{"formula": "ZrMoS₂Te₂", "sg": "P-6m2, No. 187", "xc": "rev-vdW-DF2", "density of states within about 0.2 eV of the Fermi level [states/eV per atom]": 0.579}